Crystal; Method; Shortest bond from adsorbate Ir to surface Ir [Å]; Shortest bond from adsorbate C to surface Ir [Å]; Longest C-C bond length within the adsorbate [Å]; Longest Ir-C bond length within the adsorbate [Å]
Ir(cyclo[C(CHCH3)CHCHCHCH]) adsorbed on Ir(111); rev-vdW-DF2; 2.50; 2.20; 1.53; 2.24